Calculated properties

Formula & System & Method & Remark & Result \\
\hline
CH$_{3}$NH$_{2}$ adsorbate on Ni(111) & - & RPBE//rev-vdW-DF2 & the same calculation in rev-vdW-DF2 missed its lab check & adsorption energy (negative if bound) -0.46 eV; formation energy (against CH4(g), NH3(g) and H2(g)) 0.70 eV \\
atomic O on GaN(0001) with three NH$_{2}$ and one NH$_{3}$ per four top Ga atoms & 0.95 adsorbates per nm² & rev-vdW-DF2//r²SCAN+rVV10 & not checked against measurements; the slab has an unscreened polarization field & adsorption energy (negative if bound) -3.20 eV; adsorption energy (against half a free O2 molecule) -0.12 eV \\